compound; system; functional; remark; shortest S(adsorbate)-Mo(surface) bond length [Å]
thiophene adsorbed on bare Mo(110); coverage 0.89 per nm², intact; vdW-DF2; at best metastable, as a reacted form is lower in r2SCAN+rVV10; 2.55